Computed values

interstitial F in amorphous InGaZnO4 (cooled at 3 K/ps), at a site where it rests at charge -1 as a fluoride ion, with F bonded to Ga at 1.94 Å, In at 2.17 Å, Fermi level at the conduction band minimum, against ½F2 by DD-PBE0 (remark: a learned potential made the glass; not checked against measurements; one site in one model; includes a lasting rearrangement of the glass) → formation energy in charge state -1 -3.53 eV
single copper adatom on Cu(110) under a 1.5% biaxial tensile strain by transition-state theory on RPBE with r2SCAN+rVV10's prefactor (remark: not checked against measurements) → single-path hopping rate in the most favourable direction at 25 °C 1.2e+08 s⁻¹, single-path hopping rate in the most favourable direction at 100 °C 8.6e+08 s⁻¹, single-path hopping rate in the most favourable direction at 250 °C 8.3e+09 s⁻¹, single-path hopping rate in the most favourable direction at 400 °C 2.9e+10 s⁻¹
fluorine incorporated in place of oxygen in an amorphous oxide of In, Ga and Zn in the atomic ratio 5:1:3, O site, first shell in the undefected cell: 2 Zn at 1.90, 2.10 Å + 2 In at 2.11, 2.15 Å by DFT (r2SCAN) (remark: a learned potential made the glass; not checked against measurements; one site in one model) → reaction energy ΔE for V_O (charge 0) + ½F2 → filled site (charge +1) with EF at the conduction band minimum (negative if favourable) -4.74 eV, reaction energy ΔE for V_O (charge +2) + ½F2 → filled site (charge +1) with EF at the conduction band minimum (negative if favourable) -4.52 eV
gaseous CF2ClCF2Cl⁺, doublet, much stretched, cation of: 1,2-dichlorotetrafluoroethane by ωB97X-D3(BJ) (remark: DFT may falsely share the charge between the ion's pieces) → C-Cl distance (min.) 1.668 Å, C-F distance (min.) 1.288 Å, C–C separation 2.167 Å
Zr5Sn3 (P63/mcm, No. 193), relaxed using the r2SCAN functional by hybrid DFT (HSE06) → ballistic conductance per unit area across the (0001) plane 0.291 ×10¹⁵ S/m², ballistic conductance per unit area across the (10-10) plane 0.206 ×10¹⁵ S/m², ballistic conductance per unit area across the (11-20) plane 0.210 ×10¹⁵ S/m², ballistic conductance per unit area across the (10-11) plane 0.271 ×10¹⁵ S/m²
m-hafnium(IV) oxide, N–N defect pair (NO–NO), charge +2, spin 1, on the O site with 3 Hf at a mean 2.08 Å and the O site with 3 Hf at a mean 2.08 Å, about C1 symmetry, nucleus: O with 4 Hf at 2.15 to 2.25 Å, 2.84 Å from the atom with the most spin by hybrid DFT (HSE06) → ¹⁷O Fermi contact term -2.20 MHz, A_dip(¹⁷O) (A∥ = A_iso + 2A_dip) -1.77 MHz, site spin magnetisation (Voronoi-cell integration) 0.023 electrons, s-orbital spin population in the atom's PAW sphere 0.001 electrons, local p-channel spin population (PAW-sphere projection) 0.015 electrons
the gas-phase dissociation PH(SiH3) → P(SiH3) + H by PBE0-D3(BJ)//ωB97X-D3(BJ) (remark: not checked against measurements) → dissociation energy at 0 K 3.17 eV
Cu at the symmetric [1-210] tilt grain boundary with (10-12) boundary plane in hcp Ru, 1 solute atom per 0.69 nm² by RPBE (remark: only its sign in r2SCAN was checked against measurements) → solute-induced change in the work of separation per solute atom in the Rice-Wang model, lowest-energy site on either fracture surface (negative = embrittling) -0.82 eV
amorphous Ga2O3, Ga atom (bonded to 5 O at 1.85 to 2.15 Å) (the lower in coupling of 2 such), defect-free, quenched sample 2 by DFT (r2SCAN) (remark: such values missed their lab check; a learned potential made the glass) → C_Q(⁷¹Ga) -21.2 MHz, electric field gradient asymmetry parameter 0.79
gas-phase dissociation tBuNH2 → (CH3)2CNH2 + CH3, parent molecule: tert-butylamine by PBE0-D3(BJ)//ωB97X-D3(BJ) (remark: not checked against measurements) → dissociation energy at 0 K 3.25 eV
the gas-phase dissociative electron attachment e⁻ + NsBu2 → CH3CH2CH(CH3)N + CH3CHCH2CH3⁻, parent molecule: di-sec-butylaminyl radical by r2SCAN-D4//ωB97X-D3(BJ) (remark: not checked against measurements) → thermochemical threshold Eth(0 K) 3.23 eV
wurtzite zinc monoxide, vacancy–Na defect pair (VO–NaZn), ground-state configuration in each charge state by hybrid DFT (HSE06) (remark: not checked against measurements) → lowest principal value of the force dipole tensor at defect charge q = +1, Fermi level at the top of the valence band (positive when it dilates the crystal) 10.6 eV, intermediate principal value of the elastic dipole tensor (positive = expansive) for charge state +1, Fermi level at the VBM 13.2 eV, maximum eigenvalue of the elastic dipole tensor Pij for q = +1 and EF = E_VBM (positive = expansive) 13.9 eV
nitrogen-deficient layered hexagonal Al0.75Sc0.25N (no buckling allowed) with Be at a cation fraction of 6.25% compensated by vacancies at 2.08% of the nitrogen positions, relaxed lattice parameters and positions (zero stress), one Al33Sc12Be3N47 SQS, no configurational averaging by r2SCAN+rVV10 (remark: not checked against measurements) → cell parameter a 3.389 Å, lattice constant c 4.233 Å
a free-standing (-111) film of 5 cation layers cut from monoclinic (P21/c) ZrO2, in-plane lattice relaxed, with areas as cut, bare by r2SCAN+rVV10 (remark: not checked against measurements) → lower principal in-plane strain from the bulk's lattice (positive if tensile) -1.46 %, higher principal in-plane strain from the bulk's lattice (positive if tensile) -0.32 %, energy gained by relaxing the in-plane lattice 8.2 meV per cation
pseudomorphic Ni on W(110) by rev-vdW-DF2 (remark: the same calculation in r2SCAN+rVV10 missed its lab check on wetting) → film growth energy per atom for ML 1 with unstrained bulk metal as the reference (negative sign = wetting) -0.44 eV, layer-resolved formation energy per atom, ML 2, relative to unstrained bulk metal 0.45 eV, layer-resolved formation energy per atom, ML 3, relative to unstrained bulk metal 0.31 eV, Δγ for the first monolayer, bulk-metal reference -0.99 J/m2, E_buried − E_overlayer per film atom, for the first monolayer under the top substrate layer 0.91 eV
amorphous In-Ga-O with In:Ga = 1:5, O atom (bonded to 1 In and 2 Ga; 3.37 Å from the defect) at an O vacancy (charge 0; the missing O was bonded to 4 Ga; nearest metals Ga at 1.3 Å, Ga at 1.6 Å, Ga at 2.3 Å, Ga at 2.3 Å and Ga at 3.4 Å) by DFT (r2SCAN) (remark: not checked against measurements; a learned potential made the glass; with the core hole its sign may differ) → initial-state oxygen 1s core-electron binding energy minus its mean value in the film without defects 0.48 eV, initial-state oxygen 1s core-electron binding energy minus that of the same atom without the defect 0.17 eV
gas-phase reaction Al(NEtMe)3 + H2S → Al(NEtMe)2(SH) + HNEtMe by transition-state theory on CCSD(T)//PBE0-D3(BJ) (remark: not checked against measurements; the reactants first form a complex; the barrier from the reactants' complex may be much higher) → log10 of the rate per molecule in s⁻¹ at a co-reactant partial pressure of 100 Pa and 200 °C 2.7, log10 of the rate per molecule in s⁻¹ at a co-reactant partial pressure of 100 Pa and 300 °C 2.5, log10 of the rate per molecule in s⁻¹ at a co-reactant partial pressure of 100 Pa and 400 °C 2.4
third intermediate in the aqueous cleavage of the Si-C bond of SiF3-CH3 (a cluster model of a low-k organosilicate) by acid hydrolysis with H3O⁺, 3 further explicit waters, etchant at 1 mol/L, associative path; at this point: adduct by ωB97M-V/SMD//B3LYP-D4 → Si-C Wiberg bond order (bond to the leaving group) 0.81, partial charge on the central Si from IAO population analysis 1.95 e, IAO atomic charge on the departing C atom -0.94 e, WBI(Si–O, new bond) 0.33
Ti(CH3CH(CH3)O) adsorbed on Si/Ti-terminated C54-TiSi2(131) (axes a < b < c) by rev-vdW-DF2 → shortest Ti–Si bond length between adsorbate and surface 2.32 Å, minimum Ti-Ti bond length between adsorbate and surface 2.93 Å, shortest O–Ti bond length between adsorbate and surface 2.02 Å, d(C–C) in the adsorbate 1.52 Å, intra-adsorbate Ti–O bond length 1.99 Å, intra-adsorbate C–O bond length 1.45 Å
gaseous IrCp(NH3)⁺, doublet, cation of: ammine(cyclopentadienyl)iridium by ωB97X-D3(BJ) → zero-point vibrational energy 3.362 eV
gas-phase reaction NiBr2 → NiBr + Br by a collision-limit estimate on ωB97M(2)//PBE0-D3(BJ) (remark: not checked against measurements) → log10 of an upper bound on the high-pressure rate constant in s⁻¹ at 200 °C -15.6, log10 of an upper bound on the high-pressure rate constant in s⁻¹ at 300 °C -10.0, log10 of an upper bound on the high-pressure rate constant in s⁻¹ at 400 °C -6.1
Ir(111)-(2×2)-O (θ = 1/4, fcc sites), Cl atom (bonded to Ir of the surface; one of 3 alike) of reacted GeCl4 (split into ClGe (on Ir) and 3 × Cl (on Ir)), surface coverage 0.98 nm⁻² by r2SCAN ΔSCF on r2SCAN+rVV10 geometries (remark: not checked against measurements; other products may be lower) → Cl 2p3/2 BE shift (after adding the work function of the surface without adsorbates, reference: Cl attached to Ge in GeCl4 vapor) -3.92 eV, Cl 2p3/2 CLS in the initial-state approximation, relative to Cl bonded to Ge in gas-phase GeCl4, after addition of the adsorbate-free slab's work function -0.90 eV, Cl 2p3/2 final-state shift (screening part only) vs. Ge-bonded Cl in GeCl4(g), after adding the adsorbate-free surface work function -3.02 eV
gas-phase dissociative electron attachment e⁻ + GeMe2Et → GeMe2 + C2H5⁻ by CCSD(T)//ωB97X-D3(BJ) (remark: not checked against measurements; a structure keeps a stray imaginary mode) → thermochemical threshold Eth(0 K) 2.15 eV
(2×1)-reconstructed Si(100) surface with each dimer atom capped by a single Cl, etch step (*Si)2(*SiCl)Si• + CF3I(g) → (*Si)2(*SiCl)SiI + CF3(g) (the dangling bond taking I from CF3I), computational cell spanning 1.18 nm² in the surface plane by r2SCAN+rVV10 (remark: not checked against measurements) → ΔE (separated reactants → separated products) -0.59 eV, reaction energy from separated reactants to adsorbed products -0.75 eV, E_des of the gaseous product 0.16 eV